First-principles data

Cu₂GeCl₆ (R-3), with the lattice vectors of Cu₂SnCl₆; rVV10; calculated band gap 0.00 eV
Al₂InNSb₂ (Imm2); DFT-r2SCAN; ρ 5.040 g/cm³; mean nearest-neighbor separation 2.206 Å; a 4.135 Å; lattice parameter b 12.12 Å; lattice constant c 5.604 Å; ⟨d⟩ from the Sb site to its 4 NNs 2.702 Å
In6WO12 (R-3), -3% biaxial strain in the (0001) plane; DFT-r2SCAN (remark: without LO-TO splitting); top zone-centre optical mode 829 1/cm
SnAg₂BeTe₄ (I-42m); DFT-HSE06 (remark: doubtful); calculated band gap 0.36 eV
SnCa₄As (P4/mmm); DFT-PBEsol; electron-phonon resistivity at 300 K 36.9 μΩ-cm
HfS₂ (R-3m), uniaxial strain ε = -1% along [0001]; HSE06+D3; average volume per atom 23.0 Å3/atom
Co₄Si (I4/m), uniaxial strain ε = -1.5% along [001]; DFT-r2SCAN; D(E) averaged from about 0.2 eV below to about 0.2 eV above E_F 0.737 states/eV per atom; electron spin polarization in an energy window around E_F -53.79 %; maximum site-projected spin moment 1.666 μ_B; energy difference ΔE with respect to the unstrained lattice 1.204 meV/atom; uniaxial stress (tension positive) -2.142 GPa
ZrZnSn2 (P4/mmm); DFT-r2SCAN; ρ 7.754 g/cm³; mean nearest-neighbor separation 3.066 Å; a 4.500 Å; lattice constant c 4.166 Å; ⟨d⟩ from the Sn site to its 12 NNs 3.105 Å